DFT results

12.5 cat.% Y + 6.25 cat.% Ti co-doped tetragonal Hf0.5Zr0.5O2 (P42/nmc) with compensating O vacancies on 3.12% of O sites, cell and ions relaxed to zero stress, single Hf13Zr13Y4Ti2O62 SQS cell; r2SCAN meta-GGA (remark: the same calculation in r2SCAN+rVV10 missed its lab check; the tetragonal cell is distorted, and is tetragonal only on average); E − E_Pca2_1 -20.0 meV per formula unit
tetragonal (P42/nmc) ZrO2 co-doped with 12.5 at.% Al and 12.5 at.% Ta (cation basis), cell and ions relaxed to zero stress, single Zr24Al4Ta4O64 SQS cell; HSE06 on r2SCAN+rVV10 geometries (remark: the same calculation in r2SCAN+rVV10 missed its lab check; the tetragonal cell is distorted, and is tetragonal only on average); E − E_Pca2_1 -17.8 meV per formula unit
orthorhombic antipolar HfO2 (space group No. 61, Pbca) containing gadolinium on 6.25% of its cation sites and charge-balancing oxygen vacancies on 1.56% of its O sites, cell and ions relaxed to zero stress, single Hf30Gd2O63 SQS cell; r2SCAN+rVV10 (remark: not checked against measurements); E − E_Pca2_1 -15.0 meV per formula unit
tetragonal (P42/nmc) phase of Hf0.5Zr0.5O2 doped with Sb on 12.5% of cation sites, with 3.12% of the O sites vacant for charge compensation, cell and ions relaxed to zero stress, single Hf14Zr14Sb4O62 SQS cell; DFT-LDA (remark: the same calculation in r2SCAN+rVV10 missed its lab check; the tetragonal cell is distorted, and is tetragonal only on average); E − E_Pca2_1 -24.8 meV per formula unit
tetragonal (P42/nmc) phase of HfO2 doped with Mg on 9.38% of cation sites, with 4.69% of the O sites vacant for charge compensation, cell and ions relaxed to zero stress, single Hf29Mg3O61 SQS cell; DFT-LDA (remark: the same calculation in r2SCAN+rVV10 missed its lab check; the tetragonal cell is distorted, and is tetragonal only on average; nearer to cubic than to tetragonal); E − E_Pca2_1 -32.2 meV per formula unit
monoclinic (P21/c) HfO2 where Al and Ge occupy 12.5% and 6.25% of the cation sites and compensating vacancies occupy 3.12% of the O sites, cell and ions relaxed to zero stress, single Hf26Al4Ge2O62 SQS cell; HSE06 on r2SCAN+rVV10 geometries (remark: not checked against measurements; the polar phase is strongly distorted); E − E_Pca2_1 -90.6 meV per formula unit
lutetium and niobium co-doped ZrO2, antipolar orthorhombic phase (Pbca), at 6.25% and 6.25% of cation sites, respectively, cell and ions relaxed to zero stress, single Zr28Lu2Nb2O64 SQS cell; DFT-LDA (remark: not checked against measurements); E − E_Pca2_1 -12.7 meV per formula unit
tetragonal (P42/nmc) phase of HfO2 doped with Al on 6.25% of cation sites, with 1.56% of the O sites vacant for charge compensation, cell and ions relaxed to zero stress, single Hf30Al2O63 SQS cell; r2SCAN+rVV10 (remark: this method missed its lab check; the tetragonal cell is distorted, and is tetragonal only on average); E − E_Pca2_1 19.6 meV per formula unit
gallium and tantalum co-doped HfO2, antipolar orthorhombic phase (Pbca), at 12.5% and 12.5% of cation sites, respectively, cell and ions relaxed to zero stress, single Hf24Ga4Ta4O64 SQS cell; DFT-LDA (remark: not checked against measurements); E − E_Pca2_1 3.0 meV per formula unit
non-polar orthorhombic (Pbcn) HfO2 with Se on 6.25% of the anion sites, Hf32O60Se4 cell at its equilibrium lattice parameters; r2SCAN meta-GGA (remark: not checked against measurements); E − E_Pca2_1 -51.0 meV per formula unit
gadolinium and tantalum co-doped ZrO2, antipolar orthorhombic phase (Pbca), at 3.12% and 3.12% of cation sites, respectively, cell and ions relaxed to zero stress, single Zr30GdTaO64 SQS cell; HSE06 on r2SCAN+rVV10 geometries (remark: not checked against measurements); E − E_Pca2_1 -7.6 meV per formula unit
gallium and tantalum co-doped Hf0.5Zr0.5O2, antipolar orthorhombic phase (Pbca), at 12.5% and 12.5% of cation sites, respectively, cell and ions relaxed to zero stress, single Hf12Zr12Ga4Ta4O64 SQS cell; r2SCAN+rVV10 (remark: not checked against measurements); E − E_Pca2_1 12.5 meV per formula unit
HfO2 in the tetragonal P42/nmc structure with Y replacing 3.12% of the cations and F replacing 1.56% of the anions, cell and ions relaxed to zero stress, single Hf31YO63F SQS cell; HSE06 on r2SCAN+rVV10 geometries (remark: the same calculation in r2SCAN+rVV10 missed its lab check); E − E_Pca2_1 75.0 meV per formula unit
monoclinic ZrO2 (P21/c) alloyed with Al and V at 9.38% and 9.38% of the metal sites, respectively, cell and ions relaxed to zero stress, single Zr26Al3V3O64 SQS cell; r2SCAN meta-GGA (remark: not checked against measurements; the polar phase is strongly distorted); E − E_Pca2_1 -52.6 meV per formula unit
tetragonal (P42/nmc) Hf0.5Zr0.5O2 with Sc on 6.25% of the cation sites and Ta on 6.25% of the cation sites, stress-free, one quasi-random Hf14Zr14Sc2Ta2O64 cell; r2SCAN+rVV10 (remark: this method missed its lab check); E − E_Pca2_1 54.8 meV per formula unit
non-polar orthorhombic (Pbcn) HfO2 with Gd on 6.25% of the cation sites, Sc on 6.25% of the cation sites and compensating vacancies on 3.12% of the O sites, stress-free, one quasi-random Hf28Gd2Sc2O62 cell; HSE06 on r2SCAN+rVV10 geometries (remark: not checked against measurements); E − E_Pca2_1 45.9 meV per formula unit
antipolar orthorhombic ZrO2 (space group Pbca) in which aluminum and yttrium substitute for 3.12% and 3.12% of the cations, respectively, and 1.56% of the oxygen sites are left empty to compensate, cell and ions relaxed to zero stress, single Zr30AlYO63 SQS cell; DFT (PBEsol) (remark: not checked against measurements); E − E_Pca2_1 -10.2 meV per formula unit
antipolar orthorhombic (Pbca) HfO2 with Si on 6.25% of the cation sites, with the dopants filling adjacent cation planes in turn, normal to the polar phase's b axis, stress-free, Hf30Si2O64 cell; r2SCAN+rVV10 (remark: not checked against measurements); E − E_Pca2_1 12.0 meV per formula unit
tin-doped HfO2, orthorhombic, space group Pbcn (No. 60), 18.8% cation-site doping, cell and ions relaxed to zero stress, single Hf26Sn6O64 SQS cell; DFT-LDA (remark: not checked against measurements); E − E_Pca2_1 50.5 meV per formula unit
antipolar orthorhombic HfO2 (space group Pbca) in which lanthanum and gadolinium substitute for 3.12% and 3.12% of the cations, respectively, and 1.56% of the oxygen sites are left empty to compensate, cell and ions relaxed to zero stress, single Hf30LaGdO63 SQS cell; HSE06 on r2SCAN+rVV10 geometries (remark: not checked against measurements); E − E_Pca2_1 -12.4 meV per formula unit
tetragonal (P42/nmc) Hf0.5Zr0.5O2 with Gd on 6.25% of the cation sites, Sc on 6.25% of the cation sites and compensating vacancies on 3.12% of the O sites, stress-free, one quasi-random Hf14Zr14Gd2Sc2O62 cell; DFT-LDA (remark: the same calculation in r2SCAN+rVV10 missed its lab check; the polar phase is strongly distorted); E − E_Pca2_1 -18.0 meV per formula unit
monoclinic P21/c HfO2 doped with 3.12% Ce on the cation sites, cell and ions relaxed to zero stress, single Hf31CeO64 SQS cell; DFT (PBEsol) (remark: not checked against measurements); E − E_Pca2_1 -53.3 meV per formula unit
tetragonal (P42/nmc) Hf0.5Zr0.5O2 co-doped with 6.25 at.% Al and 6.25 at.% Ta (cation basis), cell and ions relaxed to zero stress, single Hf14Zr14Al2Ta2O64 SQS cell; DFT-LDA (remark: the same calculation in r2SCAN+rVV10 missed its lab check; the tetragonal cell is distorted, and is tetragonal only on average); E − E_Pca2_1 17.2 meV per formula unit
tetragonal (P42/nmc) HfO2 with Si on 6.25% of the cation sites and uncompensated vacancies on 1.56% of the O sites, stress-free, one quasi-random Hf30Si2O63 cell; DFT-LDA (remark: the same calculation in r2SCAN+rVV10 missed its lab check; the tetragonal cell is distorted, and is tetragonal only on average); E − E_Pca2_1 -1.0 meV per formula unit